DFT results

compound, case, functional, remark, ΔG of the reactant complex vs. separated reactants (25 °C) [kJ mol⁻¹], Gibbs free energy of the first transition state (Ga-O bond formation) relative to the separated reactants at 25 °C [kJ mol⁻¹], "ΔG(INT1) at 25 °C relative to separated reactants (scissile bond intact, incoming non-water ligand coordinated to the metal) [kJ mol⁻¹]", "free energy of intermediate 2, with the bond unbroken and a new non-aqua ligand on the metal centre, relative to the isolated reactants at 25 °C [kJ mol⁻¹]", Gibbs free energy of TS3 (Ga-O bond cleavage and H transfer) relative to the separated reactants at 25 °C [kJ mol⁻¹], ΔGPC relative to isolated reactants (T = 25 °C) [kJ mol⁻¹]
the aqueous cleavage of the Ga-O bond of Ga(OH)2(H2O)-OGa(OH)2(H2O) (a cluster model of Ga2O3) by oxalic acid, "3 further explicit waters, etchant at 1 mol/L, a path on which the metal first binds the new group", ωB97M-V/SMD//B3LYP-D4, "this method missed its lab check; includes the metal's uptake of water; the metal may hold too few waters; forms with a further bridge, which can be much lower, were left out", -6.2, 8.9, -25.1, -82.2, -21.6, -53.3